DFT results

AuBiSeS [No. 160]
functional: r2SCAN+rVV10 shifted to the HSE06 gap
ordinary-ray index of refraction at a wavelength of 589 nm: 3.63
RI at 589 nm (along c): 3.62

ThAgCsSe₃ [No. 63]
functional: r2SCAN+rVV10 shifted to the HSE06 gap
refractive index for 589 nm light polarised parallel to the a-axis: 2.66
refractive index at 589 nm for light polarized along b: 2.42
RI at 589 nm (along c): 2.66

PdFr₃H₅ [No. 127]
functional: r2SCAN shifted to the HSE06 gap
ordinary-ray index of refraction at a wavelength of 589 nm: 1.94
RI at 589 nm (along c): 1.97

SrN₂H₆Cl₂ [No. 12]
functional: r2SCAN+rVV10 shifted to the HSE06 gap
refractive index at 589 nm for light polarized at 45° to a: 1.52
refractive index at 589 nm for light polarized along b: 1.55
n at 589 nm along the indicatrix axis 41° from the crystallographic c axis: 1.57

Zn₂Na₂O₃ [No. 14]
functional: r2SCAN shifted to the HSE06 gap
index of refraction at 589 nm almost perpendicular to the ab-plane: 1.85
refractive index at 589 nm for light polarized along b: 1.89
refractive index at 589 nm for light polarized at 6° to a: 1.89

SrCaNiF6 [P-31c]
functional: r2SCAN+U shifted to the HSE06 gap
ordinary-ray index of refraction at a wavelength of 589 nm: 1.46
RI at 589 nm (along c): 1.44

Zn₂CaCl₆ [No. 12]
functional: r2SCAN+rVV10 shifted to the HSE06 gap
RI at 589 nm (along c): 1.72
refractive index at 589 nm for light polarized along b: 1.73
n(589 nm) for E ⊥ bc: 1.74

Zn₂SrO₃ [No. 71]
functional: r2SCAN shifted to the HSE06 gap
refractive index for 589 nm light polarised parallel to the a-axis: 1.97
refractive index at 589 nm for light polarized along b: 1.99
RI at 589 nm (along c): 2.01

K2RuONI5 [Pnma]
functional: r2SCAN+rVV10 shifted to the HSE06 gap
refractive index for 589 nm light polarised parallel to the a-axis: 2.38
refractive index at 589 nm for light polarized along b: 2.38
RI at 589 nm (along c): 2.53

K₅O₂Br [No. 63]
functional: r2SCAN+rVV10 shifted to the HSE06 gap
refractive index for 589 nm light polarised parallel to the a-axis: 1.81
refractive index at 589 nm for light polarized along b: 1.79
RI at 589 nm (along c): 1.82

RaMg2Se3 [Immm]
functional: r2SCAN+rVV10 shifted to the HSE06 gap
refractive index for 589 nm light polarised parallel to the a-axis: 2.39
refractive index at 589 nm for light polarized along b: 2.46
RI at 589 nm (along c): 2.42

rubidium scandium double tungstate [No. 164]
functional: r2SCAN shifted to the HSE06 gap
ordinary-ray index of refraction at a wavelength of 589 nm: 1.78
RI at 589 nm (along c): 1.82

BiYbBr₆ [No. 146]
functional: r2SCAN+rVV10 shifted to the HSE06 gap
ordinary-ray index of refraction at a wavelength of 589 nm: 2.41
RI at 589 nm (along c): 2.53

Sb2O3 [C2/m]
functional: r2SCAN+rVV10 shifted to the HSE06 gap
refractive index at 589 nm for light polarized at 29° to a: 2.17
n at 589 nm along the indicatrix axis 19° from the crystallographic c axis: 2.21
refractive index at 589 nm for light polarized along b: 2.35
measured: Sb2O3 (phase not stated): refractive index 2 (powder, pigment)

NpCdI₆ [No. 162]
functional: r2SCAN+rVV10 shifted to the HSE06 gap
ordinary-ray index of refraction at a wavelength of 589 nm: 2.50
RI at 589 nm (along c): 2.53

NbCu₃Te₃S [No. 160]
functional: r2SCAN+rVV10 shifted to the HSE06 gap
ordinary-ray index of refraction at a wavelength of 589 nm: 3.74
RI at 589 nm (along c): 3.48

C5H5Cl2N3 [Iba2]
functional: r2SCAN+rVV10 shifted to the HSE06 gap
refractive index for 589 nm light polarised parallel to the a-axis: 1.96
refractive index at 589 nm for light polarized along b: 1.92
RI at 589 nm (along c): 1.94

NbULi₂O₆ [No. 14]
functional: r2SCAN+U shifted to the HSE06 gap
refractive index at 589 nm for light polarized at 8° to a: 2.20
index of refraction at 589 nm almost perpendicular to the ab-plane: 2.22
refractive index at 589 nm for light polarized along b: 2.23

KGdC₂O₆ [No. 15]
functional: r2SCAN shifted to the HSE06 gap
n at 589 nm along the indicatrix axis 25° from the crystallographic c axis: 1.57
refractive index at 589 nm for light polarized at 46° to a: 1.69
refractive index at 589 nm for light polarized along b: 1.69

C₁₁H₂₁AuCl₄N₂ [No. 36]
functional: r2SCAN+rVV10 shifted to the HSE06 gap
refractive index for 589 nm light polarised parallel to the a-axis: 1.92
refractive index at 589 nm for light polarized along b: 1.71
RI at 589 nm (along c): 1.88

Y₂Na₂B₂TeO₁₀ [No. 14]
functional: r2SCAN shifted to the HSE06 gap
index of refraction at 589 nm almost perpendicular to the ab-plane: 1.76
refractive index at 589 nm for light polarized along b: 1.77
refractive index at 589 nm for light polarized at 4° to a: 1.78

VTiGaO₆ [No. 102]
functional: r2SCAN shifted to the HSE06 gap
ordinary-ray index of refraction at a wavelength of 589 nm: 2.78
RI at 589 nm (along c): 2.87

Ho₂NdLi₃Te₆ [No. 12]
functional: r2SCAN+rVV10 shifted to the HSE06 gap
RI (λ = 589 nm, ⊥ ab plane): 3.00
refractive index at 589 nm for light polarized along b: 3.26
refractive index for 589 nm light polarised parallel to the a-axis: 3.26

CrCoO₄H₂ [No. 164]
functional: r2SCAN+U shifted to the HSE06 gap
ordinary-ray index of refraction at a wavelength of 589 nm: 2.17
RI at 589 nm (along c): 2.14

CuCaTeO₅ [No. 15]
functional: r2SCAN shifted to the HSE06 gap
refractive index at 589 nm for light polarized at 7° to a: 1.93
index of refraction at 589 nm almost perpendicular to the ab-plane: 1.96
refractive index at 589 nm for light polarized along b: 2.07

octalithium silicate [No. 185]
functional: r2SCAN shifted to the HSE06 gap
ordinary-ray index of refraction at a wavelength of 589 nm: 1.60
RI at 589 nm (along c): 1.61

Pd(SO4)2·2H2O [P21/c]
functional: r2SCAN+rVV10 shifted to the HSE06 gap
refractive index at 589 nm for light polarized along b: 2.14
refractive index at 589 nm for light polarized at 3° to a: 2.15
index of refraction at 589 nm almost perpendicular to the ab-plane: 2.43

hafnium oxide [No. 12]
functional: r2SCAN shifted to the HSE06 gap
refractive index at 589 nm for light polarized along b: 1.90
refractive index at 589 nm for light polarized at 4° to a: 1.91
index of refraction at 589 nm almost perpendicular to the ab-plane: 1.96
measured: HfO2 (phase not stated): refractive index 1.95 (infrared)

AcScB₂O₆ [No. 148]
functional: r2SCAN shifted to the HSE06 gap
ordinary-ray index of refraction at a wavelength of 589 nm: 1.82
RI at 589 nm (along c): 1.76

Zn₂Rb₂AsP [No. 187]
functional: r2SCAN+rVV10 shifted to the HSE06 gap
ordinary-ray index of refraction at a wavelength of 589 nm: 3.44
RI at 589 nm (along c): 2.33

ZnLiAsS₄ [No. 82]
functional: r2SCAN shifted to the HSE06 gap
ordinary-ray index of refraction at a wavelength of 589 nm: 2.35
RI at 589 nm (along c): 2.28

SrSb₂S₄ [No. 63]
functional: r2SCAN+rVV10 shifted to the HSE06 gap
refractive index for 589 nm light polarised parallel to the a-axis: 4.53
refractive index at 589 nm for light polarized along b: 4.38
RI at 589 nm (along c): 4.32